crystal	space group	method	mean Bader atomic volume of cesium [Å^3]	mean Bader atomic volume of indium [Å^3]	mean Bader atomic volume of tin [Å^3]	mean Bader atomic volume of bromine [Å^3]
CsInSnBr6	P312	r2SCAN+rVV10	40.1	15.2	23.9	41.2